We ran r²SCAN+D3(BJ) on C4Te6 in #14 (at 8 GPa) and found that its calculated VBM–CBM gap is 0.00 eV.
When Zr4Cr3C2N5 in #160 is calculated with DFT (r2SCAN), the calculated VBM–CBM gap is 0.00 eV.
When BaCaSnBiO6 in #216 (at 6 GPa) is calculated with hybrid DFT (HSE06), the calculated VBM–CBM gap is 0.00 eV.
When urea phase IV (CH4N2O) (at 2 GPa) is calculated with RS-DDH, the calculated VBM–CBM gap is 8.80 eV.
When Te in R-3 (at 2 GPa) is calculated with WC, the calculated VBM–CBM gap is 0.30 eV. Experiment gives Te (P3121) at ambient pressure a band gap of 0.35 eV (300 K).
We ran vdW-DF2 on Pb7Se3Te4 in #166 (+1.6% uniaxial strain along [0001]) and found that its calculated VBM–CBM gap is 0.65 eV.
When Ca2TiO4 in I4/mmm is calculated with WC, the calculated VBM–CBM gap is 1.94 eV.
When Zr3NbMg2C2 in #156 (P3m1 order with 17% unlike pairs) is calculated with hybrid DFT (HSE06), the calculated VBM–CBM gap is 0.00 eV.
When HfSSe in #186 (+1.5% uniaxial strain along [1-100]) is calculated with DD-RSH-CAM, the calculated VBM–CBM gap is 1.49 eV.
We ran hybrid DFT (HSE06) on Cu2ZnSiS4 in Pc and found that its calculated VBM–CBM gap is 3.12 eV. When Cu2ZnSiS4 (α, orthorhombic) is measured, the band gap is 3.25 eV.
When YCoZn4 in #216 (at 7.5 GPa) is calculated with PBE0, the calculated VBM–CBM gap is 0.69 eV.
We ran DSH on Zn4Si3GeO12 in #2 (at 5 GPa) and found that its calculated VBM–CBM gap is 6.75 eV.
We ran DFT (r2SCAN) on CSi5 in #13 and found that its calculated VBM–CBM gap is 0.00 eV.
We ran DFT (PBEsol) on Rb2CoF6 in Fm-3m (-3.6% uniaxial strain along [001]) and found that its calculated VBM–CBM gap is 0.00 eV.
We ran hybrid DFT (HSE06) on Y5Cu4Al in P4/mmm and found that its calculated VBM–CBM gap is 0.00 eV.
When Ga2Al2N3P in Cm (-1% uniaxial strain along [001]) is calculated with optB88-vdW, the calculated VBM–CBM gap is 0.00 eV.
When β-lead(II) oxide in #57 (at 2 GPa) is calculated with HSEsol, the calculated VBM–CBM gap is 2.86 eV. Experimentally, PbO (orthorhombic, Pbcm) at ambient pressure has a band gap of 2.67 eV (300 K, indirect).
We ran HSE03 on HfPdSi in #62 (+1.5% biaxial strain in the (001) plane) and found that its calculated VBM–CBM gap is 0.00 eV.
We ran evGW@r²SCAN on CsCl-type thallium bromide and found that its calculated VBM–CBM gap is 3.79 eV. In experiments on TlBr (Pm-3m), the band gap is 2.68 eV (CsCl type, indirect).
When CoZr4N5 in #87 (spins alternating (101) planes) is calculated with DFT (PBEsol), the calculated VBM–CBM gap is 0.00 eV.
When PtRhNiAl3 in #99 is calculated with v2-sregTM, the calculated VBM–CBM gap is 0.00 eV.
We ran hybrid DFT (HSE06) on Ge3Si in P21/m (+2% biaxial strain in the (001) plane) and found that its calculated VBM–CBM gap is 0.42 eV.
When B-tantalum pentoxide (-3% uniaxial strain along [100]) is calculated with evGW@r²SCAN, the calculated VBM–CBM gap is 5.52 eV. Measurements on unstrained Ta2O5 (phase not stated) find a band gap of 4.0 eV.
When Sc6WO12 in #148 is calculated with GW (G0W0@HSE06), the calculated VBM–CBM gap is 5.24 eV.
We ran DFT (PBEsol) on TaCo2 in Fd-3m (-1.5% uniaxial strain along [111]) and found that its calculated VBM–CBM gap is 0.00 eV.
When TiMnTe4 in #164 (-1.5% biaxial strain in the (0001) plane) is calculated with hybrid DFT (HSE06), the calculated VBM–CBM gap is 0.00 eV.
When Li2HgSiSe3Te in #1 (P1 order with 67% unlike pairs) is calculated with r²SCANh, the calculated VBM–CBM gap is 2.81 eV.
When sodium disulfide in #64 (+0.75% shear strain between [100] and [010]) is calculated with DFT (r2SCAN) (remark: doubtful: it relaxed to a cell whose proportions differ from the given one's by over 8%), the calculated VBM–CBM gap is 2.24 eV.
We ran evGW0@r²SCAN on K2SnCl4I2 in #139 and found that its calculated VBM–CBM gap is 4.03 eV.
We ran DFT-LDA on ordered WSe1.25Te0.75 in #156 (+1% biaxial strain in the (0001) plane) (remark: doubtful: so small a gap may close between the k-points) and found that its calculated VBM–CBM gap is 0.03 eV.
When TiWRu3Co2Ni in #24 (at 4 GPa) is calculated with BEEF-vdW, the calculated VBM–CBM gap is 0.00 eV.
When Ga2AlN2P in P3m1 is calculated with hybrid DFT (HSE06), the calculated VBM–CBM gap is 0.00 eV.